Calculated properties

* Al3Ru2 (I4/mmm), La diffusion via vacancies, Ru-site substitutional–vacancy pair, vacancy also on the Ru site: PBEsol on r2SCAN geometries (remark: the same calculation in r2SCAN missed its lab check) extrinsic diffusion activation energy (fixed vacancy concentration) 2.38 eV